Simulation summary

We ran GFN1-xTB (tight binding) on 6H-silicon carbide (P6₃mc, hexagonal) and found that its electron effective mass is 0.61 electron masses. Experiment gives SiC (P63mc) an electron mass of 0.61 m_e (6H).

When AlIn₃P₃As (Cm, monoclinic) (+2.4% biaxial strain in the (010) plane) is calculated with GGA-PBEsol, the electron effective mass is 0.06 electron masses.

When MgMo5Se8 (F-43m) is calculated with r²SCAN (remark: doubtful), the electron effective mass is 0.94 electron masses.

When C₄H₆N₄O₃S₂ (P1̄, triclinic) is calculated with rVV10, the electron effective mass is 2.68 electron masses.